Computed values

[DFT-r2SCAN] Ir2SnB (#59): K0 = 218 GPa
[DFT-r2SCAN] GdIrO3 (#63): maximum atomic magnetic moment μ_max = 6.84 μ_B, μ0M = 0.00 T, E(lowest non-FM order) − E(FM) = -1 meV per magnetic atom